Calculated properties

Calculations on ZrGe2SiO8 (Pmmm) with DFT-PBE yield a shear modulus (Hill average) of 111.1 GPa and a Young's modulus (Hill average) of 282.1 GPa.
With MACE-MPA-0 (machine-learned potential), we obtain for Al₆Co₂CuNiPt₂ (Pmm2) ([001] axis strained uniaxially by +1.6%) an energy relative to the unstrained cell of 1.048 meV/atom and a uniaxial stress, positive in tension of 1.711 GPa.
Calculations on Ge₂Mn₂O₇ (C2/m) with PBE+U yield a lattice constant a of 6.987 Å, a lattice constant b of 8.368 Å, a lattice constant c of 5.073 Å and a β of the conventional cell of 110.3 °.
Calculations on LaGa2 (P6/mmm) with DFT-PBEsol yield a density of 6.683 g/cm³, a mean distance to the nearest neighbour of 2.743 Å, a lattice constant a of 4.270 Å, a lattice constant c of 4.380 Å and a mean distance from the La site to its 12 nearest neighbours of 3.298 Å. In experiments on it, a = 4.33, c = 4.41 Å (AlB2 type (C32)).
With DFT-PBEsol, we obtain for monoclinic NiP2 (C2/c) (+1.6% biaxial strain in the (100) plane) (remark: without LO-TO splitting) a highest zone-center phonon of 433 cm-1.
With DFT (r2SCAN), we obtain for Cu2GaAlO4 (P-3m1) (remark: doubtful: it includes the strain energy of another functional's geometry) a formation energy of -1.92 eV/atom.
Calculations on Ge₅Sn₃ (P3m1) ([0001] axis strained uniaxially by -2.4%) with DFT-PBE yield a mean transverse strain of 0.430 %.
Calculations on LuYOsCu (F-43m) (on the lattice of LuYOsAg) with DFT (r2SCAN) yield a density of states within about 0.2 eV of the Fermi level of 0.550 states/eV per atom and a mean Fermi velocity of 5.678 10⁵ m/s.
Calculations on CFeSnTi₂ (P4/mmm) with DFT-PBE (remark: not the ground state) yield a density of 6.616 g/cm³, a mean distance to the nearest neighbour of 2.209 Å, a lattice constant a of 4.267 Å, a lattice constant c of 3.892 Å and a mean distance from the Ti site to its 2 nearest neighbours of 2.133 Å.
Calculations on CO₂Ti₂ (I-4m2) (+3% axial strain along [100] at fixed cross-section) with DFT (r2SCAN) yield an energy relative to the unstrained cell of 7.487 meV/atom and a uniaxial stress, positive in tension of 6.298 GPa.
Calculations on zinc-blende HfC (F-43m) with DFT-PBEsol yield a shear modulus (Hill average) of 21.77 GPa, a Young's modulus (Hill average) of 62.57 GPa, an elastic constant C11 of 171.8 GPa, an elastic constant C12 of 163.4 GPa and an elastic constant C44 of 54.09 GPa. In the lab, HfC (Fm-3m) shows a shear modulus of 193 GPa (polycrystal, 298 K, C/Hf 0.967, adjusted to zero porosity). In the lab, HfC (face-centered cubic, Fm-3m) shows a Young's modulus of 425 GPa.
With TPSS, we obtain for VPt2Si3 (Pmc21) (+1.2% biaxial strain in the (001) plane) a density of states within about 0.4 eV of the Fermi level of 0.365 states/eV per atom.
Calculations on HgPb₃S₆Sn₂ (P4mm) (at 0.5 GPa) with PET-OMat-S (machine-learned potential) yield a volume of 25.4 Å³/atom.
Calculations on Fe₂MnNi₉ (P-3m1) ([1-100] axis strained uniaxially by +1.5%) with SevenNet-0 (machine-learned potential) yield an energy relative to the unstrained cell of 1.338 meV/atom and a uniaxial stress, positive in tension of 2.545 GPa.
Calculations on AgInPt₂ (P4/mmm) with DFT (r2SCAN) (remark: doubtful: it includes the strain energy of another functional's geometry) yield a formation energy of -0.36 eV/atom.
With CHGNet 0.3.0 (machine-learned potential), we obtain for Hg₂La (P6/mmm) (remark: without LO-TO splitting) a highest zone-center phonon of 78 cm-1.